According to r²SCAN, orthorhombic Y₄Co₂NiGa (Pmm2) has a formation energy of -0.28 eV/atom.

At the LDA level, monoclinic NbSn₂PtTe₇Se (Pm) (remark: doubtful: it includes the strain energy of another functional's geometry) shows a formation energy of -0.20 eV/atom.

According to PBEsol, rhombohedral Na₃YCl₆ (R3̄) has a formation energy of -2.04 eV/atom.

At the r2SCAN+SOC level, rhombohedral Bi₂AsTe (R3̄m) (remark: doubtful: it includes the strain energy of another functional's geometry) shows a formation energy of 0.00 eV/atom.

At the r²SCAN level, CoPTe (Pbca) shows a formation energy of -0.30 eV/atom.

According to r²SCAN, monoclinic Zr₂Pt₂Ga (C2/c) has a formation energy of -1.03 eV/atom.

At the optPBE-vdW level, ScAg3Zn2 (P63/mmc) (remark: doubtful: it includes the strain energy of another functional's geometry) shows a formation energy of -0.16 eV/atom.

According to HSE06, NiHfAs2 (Pnma) (remark: doubtful: it includes the strain energy of another functional's geometry) has a formation energy of -0.76 eV/atom.

According to HSE06, tetragonal CeScSb (I4/mmm) (remark: doubtful: it includes the strain energy of another functional's geometry) has a formation energy of -0.98 eV/atom.

At the HSE06 level, BaPbUCoO6 (F-43m) (remark: doubtful: it includes the strain energy of another functional's geometry) shows a formation energy of -2.29 eV/atom.

At the PET-OMat-S (machine-learned potential) level, tetragonal FePdNi (I4mm) shows a formation energy of -0.05 eV/atom.

At the PET-OMat-S (machine-learned potential) level, orthorhombic Sc₂ZrNiCu₂Ga₃ (Amm2) (remark: doubtful: it relaxed to a cell whose proportions differ from the given one's by over 8%) shows a formation energy of -0.53 eV/atom.

According to r²SCAN, hexagonal LaSiO₃F (P6̄2m) has a formation energy of -3.36 eV/atom.

At the vdW-DF-C09 level, cubic TaMnCo₂ (Fm3̄m) (remark: doubtful: it includes the strain energy of another functional's geometry) shows a formation energy of -0.12 eV/atom.

According to r²SCAN, orthorhombic LaYPt₄Ni₆ (Immm) has a formation energy of -0.53 eV/atom.

According to r2SCAN+D3(BJ), rhombohedral In₆GaAs₇ (R3m) has a formation energy of -0.36 eV/atom.

At the PET-OMat-S (machine-learned potential) level, Cs4CrS4 (I-42m) shows a formation energy of -1.03 eV/atom.

According to BEEF-vdW, orthorhombic CaIn₂O₄ (Cmcm) (remark: doubtful: it includes the strain energy of another functional's geometry) has a formation energy of -2.02 eV/atom.

At the vdW-DF level, monoclinic Au₇Cd₃ (C2/m) (remark: doubtful: it includes the strain energy of another functional's geometry) shows a formation energy of -0.08 eV/atom.

At the PBEsol level, hexagonal Ti₆GeSi₂ (P6̄2m) shows a formation energy of -0.71 eV/atom.

At the HSE06 level, tetragonal IrPtGe₄ (I4₁/amd) (remark: doubtful: it includes the strain energy of another functional's geometry) shows a formation energy of -0.37 eV/atom.

According to HSE06, trigonal CdHgS₂ (P3m1) (remark: doubtful: it includes the strain energy of another functional's geometry) has a formation energy of -0.51 eV/atom.

According to optB88-vdW, monoclinic MgAgInSe₃ (Cm) (remark: doubtful: it includes the strain energy of another functional's geometry) has a formation energy of -0.71 eV/atom.

According to PET-OMat-S (machine-learned potential), tetragonal FeCo₄Ga₅ (P4/mmm) has a formation energy of -0.23 eV/atom.

According to vdW-DF3-opt1, tetragonal AgTaN₂ (I4̄2d) has a formation energy of -0.57 eV/atom.

According to PBEsol, hexagonal TaWSi (P6̄2m) has a formation energy of -0.46 eV/atom.

According to mBEEF, monoclinic K₂Zn₂ScInCl₁₂ (C2) (remark: doubtful: it includes the strain energy of another functional's geometry) has a formation energy of -1.78 eV/atom.

According to r2SCAN+SOC, rhombohedral Au₃Zn (R3̄m) (remark: doubtful: it includes the strain energy of another functional's geometry) has a formation energy of -0.09 eV/atom.

According to r²SCAN, Sc2BiSbO8 (Cmmm) has a formation energy of -2.35 eV/atom.

At the SCAN level, orthorhombic GaAl₃Sb₂As₂ (Amm2) shows a formation energy of -0.33 eV/atom.

At the BEEF-vdW level, CuBSSe (Cc) (remark: doubtful: it includes the strain energy of another functional's geometry) shows a formation energy of -0.22 eV/atom.

According to HSE06, trigonal AsTe₂ (P3̄m1) (remark: doubtful: it includes the strain energy of another functional's geometry) has a formation energy of 0.13 eV/atom.